DFT results

an isolated pair of neutral Be and Rb atoms, lowest electronic state found
functional: scalar-relativistic r2SCAN
ΔE from the lowest to the next-lowest electronic configuration found at R = 1.5 Å: 0.41 eV
ΔE from the lowest to the next-lowest electronic configuration found at R = 1.6 Å: 0.36 eV
ΔE from the lowest to the next-lowest electronic configuration found at R = 1.8 Å: 0.08 eV
ΔE from the lowest to the next-lowest electronic configuration found at R = 2 Å: 0.33 eV
ΔE from the lowest to the next-lowest electronic configuration found at R = 2.2 Å: 0.66 eV
ΔE from the lowest to the next-lowest electronic configuration found at R = 2.4 Å: 0.35 eV

pair of neutral F and Sn atoms in vacuum, lowest-lying electronic state obtained
functional: scalar-relativistic r2SCAN
ΔE from the lowest to the next-lowest electronic configuration found at R = 0.4 Å: 0.16 eV
ΔE from the lowest to the next-lowest electronic configuration found at R = 0.45 Å: 0.58 eV
ΔE from the lowest to the next-lowest electronic configuration found at R = 0.5 Å: 0.01 eV
ΔE from the lowest to the next-lowest electronic configuration found at R = 0.6 Å: 0.44 eV
ΔE from the lowest to the next-lowest electronic configuration found at R = 0.7 Å: 0.73 eV
ΔE from the lowest to the next-lowest electronic configuration found at R = 0.8 Å: 0.60 eV